m-HfO₂, Sr–N complex (SrHf–NO)
functional: PBE0
association energy ((N_{O}–Sr_{Hf})²⁺ formed from N_{O}⁴⁺ + Sr_{Hf}²⁻, energy released on pairing): 2.91 eV
association energy ((N_{O}–Sr_{Hf})⁻ formed from N_{O}⁺ + Sr_{Hf}²⁻, energy released on pairing): 1.18 eV
association energy ((N_{O}–Sr_{Hf})³⁻ formed from N_{O}⁻ + Sr_{Hf}²⁻, energy released on pairing): -0.82 eV